Zr2Ni3Sn2 (space group R3m), neutral Sn-on-Zr antisite defect (Sn_Zr) (13-fold site), 28-atom cell, from the pure elements by HSE06 (remark: doubtful: it includes the strain energy of another functional's geometry) → defect formation energy 2.4 eV
HfZr3Se8 (space group R-3m) by DD-PBE0 → calculated widest gap near the Fermi level 0.757 eV, calculated gap between filled and empty levels 0.757 eV